DFT results

subsurface interstitial Cl under the stepped Ru(10-15) surface, 1.0 Cl atoms/nm², most stable site 2.15 to 4.3 Å deep by rev-vdW-DF2 (remark: metastable, as a structure with a displaced host atom lies over 1 eV lower) => h_Cl above the clean-surface top atomic plane -4.98 Å, Cl–Ru NN distance 2.06 Å, Bader effective charge of Cl -0.45 e